Calculated properties

crystal  symmetry  system  functional  result  expt.
NiTiO3  Imm2  -  r2SCAN+U  ρ 4.85 g cm⁻³  NiTiO3 (R-3): density = 5.097 g/cm³
AgInZr2S6  P-31m  -  HSE06 hybrid DFT  net magnetic moment μ 0.00 μB/atom  -
GeI2  P63mc  -  r2SCAN+rVV10  net magnetic moment μ 0.00 μB/atom  -
Ca2HgWO6  P21/c  -  r2SCAN meta-GGA  ΔE_f -2.41 eV atom⁻¹  -
Ta11W3Pt2S2  P4mm  -  r2SCAN+rVV10  ΔE_f -0.40 eV atom⁻¹  -
K2HgBr4  P21  -  r2SCAN+rVV10  bulk modulus B_0 13 GPa  -
BaBiO2Br  Cmmm  -  r2SCAN+rVV10  ΔE_f -2.16 eV atom⁻¹  -
Cs2Co2O5  Cmc21  -  r2SCAN+U  average volume per atom 20.9 Å3/atom  -
elpasolite Cs2KYbF6  -  -  r2SCAN meta-GGA  ρ 4.77 g cm⁻³; ΔE vs. competing phases -43 meV per atom; E_coh 4.43 eV atom⁻¹  -
YScCl6  R3  -  r2SCAN+rVV10  ρ 2.60 g cm⁻³; ΔE vs. competing phases 12 meV per atom; E_coh 4.64 eV atom⁻¹  -
PbLuO2F  P21/c  -  r2SCAN+rVV10  net magnetic moment μ 0.00 μB/atom  -
Ta4B2O13  P-1  -  DFT (PBE)  ρ 5.66 g cm⁻³; ΔE vs. competing phases 44 meV per atom; E_coh 7.20 eV atom⁻¹  -
YbLu2Te4  Cm  -  r2SCAN+rVV10  net magnetic moment μ 0.00 μB/atom  -
K2MnS6  R-3  -  r2SCAN meta-GGA  net magnetic moment μ 0.00 μB/atom  -
K2CuVS4  Fddd  -  r2SCAN meta-GGA  average volume per atom 24.9 Å3/atom  -
NaHS  P21/m  -  DFT (PBE)  average volume per atom 17.6 Å3/atom  -
Sc3Pt4Al  P63/mmc  -  DFT (PBE)  net magnetic moment μ 0.00 μB/atom  -
SrZrN2  R-3m  -  r2SCAN meta-GGA  ρ 5.89 g cm⁻³; E_coh 5.83 eV atom⁻¹  -
Sr2Sn  Fm-3m  -  HSE06 hybrid DFT  calculated lowest direct bandgap 0.91 eV  -
α-LaB3O6  -  gap: HSE06, wavelength: 589, thickness: 500  r2SCAN with independent particles and HSE06's gap, at 589 nm  n at 589 nm 1.72; birefringence value (Δn) at λ = 589 nm 0.073  refractive index = 1.662 (monoclinic, single crystal, at 589 nm, least principal value)
VOBr2  Imm2  -  r2SCAN+U  average volume per atom 22.5 Å3/atom  -
CdCrO4  Cmcm  -  HSE06 hybrid DFT  calculated lowest direct bandgap 3.54 eV  -
LaCuPt2Se4  P42/mmc  -  r2SCAN+rVV10  ΔE_f -0.86 eV atom⁻¹  -
NaAgI2  R-3m  -  r2SCAN meta-GGA  net magnetic moment μ 0.00 μB/atom  -
BaZnSn2Se6  P1  -  HSEsol  calculated lowest direct bandgap 2.14 eV; ρ 5.33 g cm⁻³; ΔE vs. competing phases 37 meV per atom  -
KCu2H3O2(SeO4)2  C2/m  -  r2SCAN meta-GGA  ΔE_f -0.98 eV atom⁻¹  -
FeSi-type PdAl  -  -  the RPA on formation and cohesion (on PBEsol's orbitals)  atomisation energy per atom within the random phase approximation (RPA) 4.31 eV atom⁻¹; random-phase-approximation (RPA) formation energy -0.94 eV atom⁻¹  PdAl (phase not stated): formation enthalpy = -180 kJ/mol
Cs4Tc2TeCl10  I4/mmm  -  r2SCAN+rVV10  net magnetic moment μ 0.00 μB/atom  -
Mg2H(BH4)3  Cc  -  r2SCAN meta-GGA  ΔE_f -0.24 eV atom⁻¹  -
HgI2  Cmc21  -  HSE06 hybrid DFT  calculated lowest direct bandgap 3.15 eV  HgI2 (tetragonal (red), P42/nmc): band gap = 2.1 eV (single crystal)
GdHg7  Fm-3m  -  r2SCAN meta-GGA  highest magnetic moment on any atom 7.52 Bohr magnetons; saturation magnetic polarisation J_s 0.50 T; magnitude of the spin polarization at the Fermi level 30 %; energetic preference for ferromagnetism over the lowest-lying alternative ordering 77 meV per magnetic atom  -
WBeB  P-6m2  no spin  DFT (PBE)  ΔE_f -0.28 eV atom⁻¹  -